First-principles data

crystal & space group & case & functional & result \\
\hline
hexagonal AlTiB$_{4}$ & P6/mmm, no. 191 & SL with (m, n) = (2, 2) & DFT-r2SCAN & density ρ 3.848 g/cm^3; average nearest-neighbor distance ⟨d$_{NN}$⟩ 1.939 Å; unit cell dimension a 3.002 Å; c lattice constant 13.06 Å; mean separation ⟨d⟩ between titanium and its 12 closest neighbors 2.391 Å; mean separation ⟨d⟩ between aluminum and its 12 closest neighbors 2.372 Å \\
orthorhombic AlAg$_{2}$Ba & Cmcm, no. 63 & - & DFT-r2SCAN & DOS near E$_{F}$ (about ±0.4 eV) 0.589 states/eV per atom \\